Computed values

Compound; Symmetry; Method; Result
Ra2CdB6O12; R-3; r2SCAN; "Ra-site Vzz 22.0 ×10²¹ V/m²; radium electric field gradient (EFG) asymmetry parameter 0.00; Cd-site Vzz -4.12 ×10²¹ V/m²; cadmium electric field gradient (EFG) asymmetry parameter 0.00; B-site Vzz 2.56 ×10²¹ V/m²; boron electric field gradient (EFG) asymmetry parameter 0.65"
La2PtCuGe4; Amm2; r2SCAN; "Cu-site Vzz -0.77 ×10²¹ V/m²; copper electric field gradient (EFG) asymmetry parameter 0.92; Cu quadrupolar coupling magnitude 4.08 MHz; Cu NQR frequency ν_NQR (highest line) 2.31 MHz"
Ti4VCo3; Pmmm; r2SCAN; "V-site Vzz -3.30 ×10²¹ V/m²; vanadium electric field gradient (EFG) asymmetry parameter 0.54; V quadrupolar coupling magnitude 4.15 MHz; V NQR frequency ν_NQR (highest line) 0.863 MHz"
Sc2ZrInB; P4/mmm; r2SCAN; "Sc-site Vzz -10.0 ×10²¹ V/m²; scandium electric field gradient (EFG) asymmetry parameter 0.14; Sc quadrupolar coupling magnitude 53.4 MHz; Sc NQR frequency ν_NQR (highest line) 11.4 MHz; Zr-site Vzz -26.0 ×10²¹ V/m²; zirconium electric field gradient (EFG) asymmetry parameter 0.00"
HfZnSi; Pnma; r2SCAN; "Hf-site Vzz -8.69 ×10²¹ V/m²; hafnium electric field gradient (EFG) asymmetry parameter 0.06; Hf quadrupolar coupling magnitude 708 MHz; Hf NQR frequency ν_NQR (highest line) 152 MHz; Zn-site Vzz 2.89 ×10²¹ V/m²; zinc electric field gradient (EFG) asymmetry parameter 0.33"
CaAu8Sn2; Immm; r2SCAN; "Ca-site Vzz 1.08 ×10²¹ V/m²; calcium electric field gradient (EFG) asymmetry parameter 0.29; Ca quadrupolar coupling magnitude 1.06 MHz; Ca NQR frequency ν_NQR (highest line) 0.226 MHz; Sn-site Vzz 5.28 ×10²¹ V/m²; tin electric field gradient (EFG) asymmetry parameter 0.42"
TiRu5Ga4; P4/mmm; r2SCAN; "Ti-site Vzz 0.90 ×10²¹ V/m²; titanium electric field gradient (EFG) asymmetry parameter 0.00; Ti quadrupolar coupling magnitude 5.38 MHz; Ti NQR frequency ν_NQR (highest line) 1.15 MHz"
K2CuCl2F2; Cmce; r²SCAN+U; "K-site Vzz 1.23 ×10²¹ V/m²; potassium electric field gradient (EFG) asymmetry parameter 0.00; K quadrupolar coupling magnitude 1.79 MHz; K NQR frequency ν_NQR (highest line) 0.897 MHz; Cu-site Vzz -15.5 ×10²¹ V/m²; copper electric field gradient (EFG) asymmetry parameter 0.67"
Tl2PbSnCl6; P21/c; r²SCAN+rVV10; "Tl-site Vzz -3.75 ×10²¹ V/m²; thallium electric field gradient (EFG) asymmetry parameter 0.49; Pb-site Vzz -2.54 ×10²¹ V/m²; lead electric field gradient (EFG) asymmetry parameter 0.92; Sn-site Vzz -1.12 ×10²¹ V/m²; tin electric field gradient (EFG) asymmetry parameter 0.71"
CsTlV2O6; C2/c; r2SCAN; "Cs-site Vzz -3.68 ×10²¹ V/m²; cesium electric field gradient (EFG) asymmetry parameter 0.18; Cs quadrupolar coupling magnitude 0.305 MHz; Cs NQR frequency ν_NQR (highest line) 0.065 MHz; Tl-site Vzz 9.69 ×10²¹ V/m²; thallium electric field gradient (EFG) asymmetry parameter 0.66"
Tl2UI2Br4; C2/m; r²SCAN+U; "Tl-site Vzz -4.92 ×10²¹ V/m²; thallium electric field gradient (EFG) asymmetry parameter 0.48; I-site Vzz 9.13 ×10²¹ V/m²; iodine electric field gradient (EFG) asymmetry parameter 0.22; I quadrupolar coupling magnitude 152 MHz; I NQR frequency ν_NQR (highest line) 45.1 MHz"
zircon-type lanthanum(III) phosphate; -; r2SCAN; "O-site Vzz 8.76 ×10²¹ V/m²; oxygen electric field gradient (EFG) asymmetry parameter 0.08; O quadrupolar coupling magnitude 5.42 MHz; O NQR frequency ν_NQR (highest line) 1.62 MHz"
Ca2MgIn2; P4/mbm; r2SCAN; "Ca-site Vzz 1.63 ×10²¹ V/m²; calcium electric field gradient (EFG) asymmetry parameter 0.26; Ca quadrupolar coupling magnitude 1.61 MHz; Ca NQR frequency ν_NQR (highest line) 0.343 MHz; Mg-site Vzz 1.76 ×10²¹ V/m²; magnesium electric field gradient (EFG) asymmetry parameter 0.00"
YGaSi; Imma; r2SCAN; "Si-site Vzz 2.14 ×10²¹ V/m²; silicon electric field gradient (EFG) asymmetry parameter 0.60"
La2O2(O2); C2/m; r2SCAN; "La-site Vzz 11.1 ×10²¹ V/m²; lanthanum electric field gradient (EFG) asymmetry parameter 0.03; La quadrupolar coupling magnitude 55.5 MHz; La NQR frequency ν_NQR (highest line) 11.9 MHz"
La3PdZn; C2/m; r2SCAN; "Pd-site Vzz 10.1 ×10²¹ V/m²; palladium electric field gradient (EFG) asymmetry parameter 0.36; Pd quadrupolar coupling magnitude 160 MHz; Pd NQR frequency ν_NQR (highest line) 47.0 MHz; Zn-site Vzz 1.19 ×10²¹ V/m²; zinc electric field gradient (EFG) asymmetry parameter 0.83"
NaPaPuS4; Imma; r²SCAN+rVV10; "Na-site Vzz -0.122 ×10²¹ V/m²; sodium electric field gradient (EFG) asymmetry parameter 0.62; Na quadrupolar coupling magnitude 0.307 MHz; Na NQR frequency ν_NQR (highest line) 0.163 MHz"
AuSb2As; Cm; r2SCAN; "As-site Vzz 1.13 ×10²¹ V/m²; arsenic electric field gradient (EFG) asymmetry parameter 0.52; As quadrupolar coupling magnitude 8.51 MHz; As NQR frequency ν_NQR (highest line) 4.44 MHz"
ZnFeO(AsO4); P212121; r²SCAN+U; "Zn-site Vzz -12.3 ×10²¹ V/m²; zinc electric field gradient (EFG) asymmetry parameter 0.47; Zn quadrupolar coupling magnitude 36.2 MHz; Zn NQR frequency ν_NQR (highest line) 10.5 MHz; Fe-site Vzz -12.8 ×10²¹ V/m²; iron electric field gradient (EFG) asymmetry parameter 0.09"
ZrTiSe3; C2/m; r2SCAN; "Zr-site Vzz 2.07 ×10²¹ V/m²; zirconium electric field gradient (EFG) asymmetry parameter 0.71; Zr quadrupolar coupling magnitude 8.81 MHz; Zr NQR frequency ν_NQR (highest line) 2.45 MHz; Ti-site Vzz 2.10 ×10²¹ V/m²; titanium electric field gradient (EFG) asymmetry parameter 0.71"
LaScPd2Sn2; P-3m1; r2SCAN; "La-site Vzz -3.54 ×10²¹ V/m²; lanthanum electric field gradient (EFG) asymmetry parameter 0.00; La quadrupolar coupling magnitude 17.6 MHz; La NQR frequency ν_NQR (highest line) 3.78 MHz; Sc-site Vzz 1.82 ×10²¹ V/m²; scandium electric field gradient (EFG) asymmetry parameter 0.00"
hexagonal Y2O2S; P-3m1; r2SCAN; "Y-site Vzz 1.15 ×10²¹ V/m²; yttrium electric field gradient (EFG) asymmetry parameter 0.00; O-site Vzz -1.59 ×10²¹ V/m²; oxygen electric field gradient (EFG) asymmetry parameter 0.00; O quadrupolar coupling magnitude 0.986 MHz; O NQR frequency ν_NQR (highest line) 0.296 MHz"
Y4RuGa12; Im-3m; r2SCAN; "Y-site Vzz 2.98 ×10²¹ V/m²; yttrium electric field gradient (EFG) asymmetry parameter 0.00; Ru-site Vzz 0.00 ×10²¹ V/m²"
Y5RuGe2; Pnma; r2SCAN; "Ru-site Vzz 13.3 ×10²¹ V/m²; ruthenium electric field gradient (EFG) asymmetry parameter 0.25; Ru quadrupolar coupling magnitude 148 MHz; Ru NQR frequency ν_NQR (highest line) 43.8 MHz; Ge-site Vzz 4.89 ×10²¹ V/m²; germanium electric field gradient (EFG) asymmetry parameter 0.38"
VNiZn2; P4mm; r2SCAN; "V-site Vzz 1.66 ×10²¹ V/m²; vanadium electric field gradient (EFG) asymmetry parameter 0.00; V quadrupolar coupling magnitude 2.08 MHz; V NQR frequency ν_NQR (highest line) 0.446 MHz; Ni-site Vzz -0.50 ×10²¹ V/m²; nickel electric field gradient (EFG) asymmetry parameter 0.00"
chalcopyrite copper iron disulfide; -; r2SCAN; "S-site Vzz 0.65 ×10²¹ V/m²; sulfur electric field gradient (EFG) asymmetry parameter 0.94; S quadrupolar coupling magnitude 1.09 MHz; S NQR frequency ν_NQR (highest line) 0.622 MHz"
LiNpI6; P-31m; r²SCAN+rVV10; "Li-site Vzz 0.007 ×10²¹ V/m²; lithium electric field gradient (EFG) asymmetry parameter 0.02; Li quadrupolar coupling magnitude 0.0065 MHz; Li NQR frequency ν_NQR (highest line) 0.0032 MHz; I-site Vzz 20.4 ×10²¹ V/m²; iodine electric field gradient (EFG) asymmetry parameter 0.37"
YAu4Zn2; I4/mmm; r2SCAN; "Y-site Vzz 1.11 ×10²¹ V/m²; yttrium electric field gradient (EFG) asymmetry parameter 0.00"
Sr3GaGe3; C2/m; r2SCAN; "Ga-site Vzz 1.51 ×10²¹ V/m²; gallium electric field gradient (EFG) asymmetry parameter 0.99; Ga quadrupolar coupling magnitude 6.24 MHz; Ga NQR frequency ν_NQR (highest line) 3.59 MHz"
Cs3KMn2Br8; P-3m1; r²SCAN+U+rVV10; "K-site Vzz -1.20 ×10²¹ V/m²; potassium electric field gradient (EFG) asymmetry parameter 0.00; K quadrupolar coupling magnitude 1.75 MHz; K NQR frequency ν_NQR (highest line) 0.877 MHz; Mn-site Vzz -3.25 ×10²¹ V/m²; manganese electric field gradient (EFG) asymmetry parameter 0.00"
MgZnNiMnTi4O12; P1; r²SCAN+U; "Mn-site Vzz 1.57 ×10²¹ V/m²; manganese electric field gradient (EFG) asymmetry parameter 0.32; Mn quadrupolar coupling magnitude 12.5 MHz; Mn NQR frequency ν_NQR (highest line) 3.69 MHz"
Y8Ge3Se3S; R-3m; r²SCAN+rVV10; "Ge-site Vzz 1.87 ×10²¹ V/m²; germanium electric field gradient (EFG) asymmetry parameter 0.68; Ge quadrupolar coupling magnitude 8.87 MHz; Ge NQR frequency ν_NQR (highest line) 1.42 MHz; Se-site Vzz -3.59 ×10²¹ V/m²; selenium electric field gradient (EFG) asymmetry parameter 0.42"